Simulation summary

Calculations on Ba2Mg12Al5 [R-3m] with r2SCAN meta-GGA yield a color coordinate L* of 90, a CIELAB a* of -1, a colour coordinate b* of 0.00 and a C* (CIELAB color) of 1.
Calculations on Sm6WO12 [R-3] with r2SCAN meta-GGA yield a volume per atom of 14.5 Å3/atom.
Calculations on C12H10Cl3NO3S [P2_1/m] with r²SCAN+rVV10 yield an average Bader volume of C of 10.4 Å³, an average Bader volume of H of 5.0 Å³, an average Bader volume of O of 17.1 Å³, an average Bader volume of N of 13.1 Å³, an average Bader volume of S of 5.0 Å³ and an average Bader volume of Cl of 30.9 Å³.
Calculations on Y2Pd3GaSi4 [P-4m2] with r2SCAN meta-GGA yield an Y 4d partial density of states at the Fermi level per eV per Y atom of 0.43, a Pd 4d partial density of states at the Fermi level per eV per Pd atom of 0.15, a Ga 4s partial density of states at the Fermi level per eV per Ga atom of 0.033, a Ga 4p partial density of states at the Fermi level per eV per Ga atom of 0.13 and a Si 3p partial density of states at the Fermi level per eV per Si atom of 0.26.